Q: What does r2SCAN+U+rVV10 give for In2CrSnBr6 (P-1)?
A: The electron density-of-states effective mass is 4.6 m0, the effective DOS Nc (T = 300 K) is 2.5e+20 cm^-3, the gap to the next-higher conduction band in the same spin channel is 0.89 eV, the absolute energy difference between the majority- and minority-spin conduction band edges is 0.13 eV, the hole effective mass is 8.7 m0 and the hole DOS effective mass is 4.5 m0.

Task: estimate the r2SCAN meta-GGA result for Na2CS3 (C2/c).
Answer: electron density-of-states effective mass 1.7 m0, effective DOS Nc (T = 300 K) 5.5e+19 cm^-3, ΔE to next CB 0.11 eV, hole effective mass 1.6 m0, hole DOS effective mass 5.1 m0 and 300 K effective density of valence-band states NV 2.9e+20 cm^-3

Task: estimate the r2SCAN+rVV10 result for Rb2AuSb (Cmcm).
Answer: electron density-of-states effective mass 0.44 m0, effective DOS Nc (T = 300 K) 7.4e+18 cm^-3, ΔE to next CB 0.36 eV, hole effective mass 2.2 m0, hole DOS effective mass 2.8 m0 and 300 K effective density of valence-band states NV 1.2e+20 cm^-3

Task: estimate the r2SCAN meta-GGA result for Nd₂GeB₂O₈ (Pbcn).
Answer: electron density-of-states effective mass 0.78 m0, effective DOS Nc (T = 300 K) 1.7e+19 cm^-3, ΔE to next CB 0.11 eV, hole effective mass 7.5 m0, hole DOS effective mass 9.4 m0 and 300 K effective density of valence-band states NV 7.2e+20 cm^-3

Q: What does r2SCAN meta-GGA give for NaAg₄F₅ (I4/m)?
A: The electron density-of-states effective mass is 0.64 m0, the effective DOS Nc (T = 300 K) is 1.3e+19 cm^-3, the hole effective mass is 9.5 m0, the hole DOS effective mass is 22 m0, the 300 K effective density of valence-band states NV is 2.6e+21 cm^-3 and the energy separation between the two highest valence bands is 0.00 eV.

Q: What does r2SCAN+U give for Rb₂KVF₆ (C2/m)?
A: The electron density-of-states effective mass is 14 m0, the effective DOS Nc (T = 300 K) is 1.4e+21 cm^-3, the gap to the next-higher conduction band in the same spin channel is 2.16 eV, the absolute energy difference between the majority- and minority-spin conduction band edges is 1.24 eV, the hole DOS effective mass is 23 m0 and the 300 K effective density of valence-band states NV is 2.8e+21 cm^-3.

Task: estimate the r2SCAN+rVV10 result for Tl₈PaSe₆ (R3̄).
Answer: electron density-of-states effective mass 0.65 m0, effective DOS Nc (T = 300 K) 1.3e+19 cm^-3, gap to the next-higher conduction band in the same spin channel 0.54 eV, absolute energy difference between the majority- and minority-spin conduction band edges 0.04 eV, hole DOS effective mass 9.6 m0 and 300 K effective density of valence-band states NV 7.5e+20 cm^-3

Task: estimate the r2SCAN+rVV10 result for Sr₃Pa₂MgP₆ (C2/m).
Answer: electron density-of-states effective mass 1.1 m0, effective DOS Nc (T = 300 K) 2.7e+19 cm^-3, ΔE to next CB 0.22 eV, hole effective mass 1.9 m0, hole DOS effective mass 6.7 m0 and 300 K effective density of valence-band states NV 4.3e+20 cm^-3

Q: What does r2SCAN meta-GGA give for LiCuF4 (C2/m)?
A: The electron density-of-states effective mass is 4.3 m0, the effective DOS Nc (T = 300 K) is 2.2e+20 cm^-3, the hole effective mass is 3.9 m0, the hole DOS effective mass is 11 m0, the 300 K effective density of valence-band states NV is 8.6e+20 cm^-3 and the energy separation between the two highest valence bands is 0.51 eV.

Q: What does r2SCAN+rVV10 give for Pa6NCl15 (Im-3m)?
A: The electron density-of-states effective mass is 4.4 m0, the effective DOS Nc (T = 300 K) is 2.3e+20 cm^-3, the gap to the next-higher conduction band in the same spin channel is 0.00 eV, the absolute energy difference between the majority- and minority-spin conduction band edges is 0.32 eV, the hole effective mass is 7.5 m0 and the hole DOS effective mass is 3.3 m0.

Q: What does r2SCAN meta-GGA give for BiMnS2Cl (Pnma)?
A: The electron density-of-states effective mass is 0.77 m0, the effective DOS Nc (T = 300 K) is 1.7e+19 cm^-3, the gap to the next-higher conduction band in the same spin channel is 0.00 eV, the hole effective mass is 3.3 m0, the hole DOS effective mass is 3.8 m0 and the 300 K effective density of valence-band states NV is 1.9e+20 cm^-3.

Q: What does r2SCAN+rVV10 give for KLiMgBr₄ (P2₁/m)?
A: The electron density-of-states effective mass is 0.36 m0, the effective DOS Nc (T = 300 K) is 5.5e+18 cm^-3, the ΔE to next CB is 1.20 eV, the hole effective mass is 1.6 m0, the hole DOS effective mass is 3.1 m0 and the 300 K effective density of valence-band states NV is 1.4e+20 cm^-3.

Task: estimate the r2SCAN meta-GGA result for K₂CuSi₄O₁₀ (P2₁/m).
Answer: electron density-of-states effective mass 26 m0, effective DOS Nc (T = 300 K) 3.3e+21 cm^-3, gap to the next-higher conduction band in the same spin channel 0.00 eV, hole DOS effective mass 19 m0, 300 K effective density of valence-band states NV 2e+21 cm^-3 and energy separation to the next valence band of the same spin 0.00 eV

Task: estimate the r2SCAN+rVV10 result for CsZnGaBr₄ (P2₁/m).
Answer: electron density-of-states effective mass 2.0 m0, effective DOS Nc (T = 300 K) 7e+19 cm^-3, ΔE to next CB 0.01 eV, hole effective mass 1.2 m0, hole DOS effective mass 1.9 m0 and 300 K effective density of valence-band states NV 6.7e+19 cm^-3

Q: What does r2SCAN meta-GGA give for TiFeIrAl (F-43m)?
A: The electron density-of-states effective mass is 4.7 m0, the effective DOS Nc (T = 300 K) is 2.6e+20 cm^-3, the ΔE to next CB is 0.00 eV, the hole effective mass is 0.45 m0, the hole DOS effective mass is 1.0 m0 and the 300 K effective density of valence-band states NV is 2.6e+19 cm^-3.

Task: estimate the r2SCAN+rVV10 result for C₂H₉ClFeN₃O₃S (P1̄).
Answer: electron density-of-states effective mass 14 m0, effective DOS Nc (T = 300 K) 1.3e+21 cm^-3, ΔE to next CB 0.43 eV, hole effective mass 9.0 m0, hole DOS effective mass 10 m0 and 300 K effective density of valence-band states NV 7.9e+20 cm^-3